[PBE] BaPb2Zr2TiO9 (P3m1) (remark: doubtful: the cell and its end members may not have kept one structure): formation energy referenced to the P3m1 phases of Pb3Zr2TiO9 and Ba3Zr2TiO9 = 9.033 meV/atom